Computed values

r2SCAN+rVV10 gives a Mo atom (in ClMoO2; bonded to 2 O and Cl, and to 3 O of the surface) of the adsorbed product of the step O-H* + MoO2Cl2 → O-MoO2Cl* + HCl on (3OH + H2O)/GaN(0001) with one adsorbate on each top-layer Ga (coverage 0.95 per nm²) (remark: the slab has an unscreened polarization field; the surface is metastable, as it has a lower form; the product may have lower forms) a shortest bond length Mo-O of 1.69 Å, a longest bond length Mo-O of 1.72 Å, a bond length Mo-Cl of 2.41 Å, a shortest bond length Mo-O (to the surface) of 1.84 Å, a longest bond length Mo-O (to the surface) of 2.45 Å and a height above the adsorbate-free surface's top heavy atom of 1.3 Å.